Computed values

LAK on r2SCAN geometries gives an H atom (neighbours In at 1.91 Å (which has 4 O), In at 1.96 Å (5 O); nearest O at 2.62 and 2.71 Å) at an O vacancy holding one H (charge 0; as H on metal; the missing O was bonded to 4 In; nearest metals In at 1.8 Å, In at 2.4 Å, In at 2.7 Å, In at 2.7 Å and Zn at 3.4 Å) in amorphous oxide of In and Zn in the atomic ratio 5:1 (remark: not checked against measurements; a learned potential made the glass; it may ionize in a larger cell; this form is never the stable one in HSE06) a ¹H Fermi contact hyperfine coupling of 62.6 MHz, a smallest-magnitude principal value of the ¹H hyperfine tensor of 60.3 MHz, an intermediate-magnitude principal value of the ¹H hyperfine tensor of 60.4 MHz and an A_max(¹H) (hyperfine principal value of largest magnitude) of 67.1 MHz.